Simulation summary

## Sc2Sb (P4/nmm)
r²SCAN+rVV10 results
calculated band gap E_g: 0.00 eV